Within r2SCAN+rVV10, Al2Te2S (Imm2) is found to have a formation energy of -0.7 eV per atom.